Simulation summary

YScTe3 [P21/m] by PBEsol (remark: doubtful: the gap is so narrow that the bands may be inverted) => m_h* (harmonic average over directions) 0.279 mₑ
Mg-Pt-In compound MgPtIn4 [I4/mcm, No. 140] by PBEsol (remark: without LO-TO splitting) => ω_max(Γ) 283 1/cm